{"formula": "tetragonal calcium rhodium arsenide CaRhAs", "sg": "P4_2/mmc, No. 131", "xc": "r²SCAN", "cell volume per atom [Å3/atom]": 25.1}
{"formula": "trigonal Mg2SiS4", "sg": "P-3m1, No. 164", "case": "-1% uniaxial strain along [11-20]", "xc": "HSE06", "a [angstrom]": 7.370, "lattice constant c [angstrom]": 5.945, "D_calc [g/cc]": 2.452, "average distance from each atom to its closest neighbor [angstrom]": 2.257, "shortest Mg nearest-neighbour distance [angstrom]": 2.550, "distance from Mg to its farthest first-shell neighbor [angstrom]": 2.720}
{"formula": "tetragonal ordered Mg0.5Cd0.5Zn2Rh4Ge", "sg": "I4/mmm, No. 139", "xc": "LDA", "remark": "doubtful: it includes the strain energy of another functional's geometry", "formation energy from the elements [eV atom⁻¹]": -0.47}
{"formula": "rhombohedral lutetium tin selenide Lu2SnSe", "sg": "R-3m, No. 166", "xc": "HISS", "remark": "without LO-TO splitting", "top zone-centre optical mode [1/cm]": 172}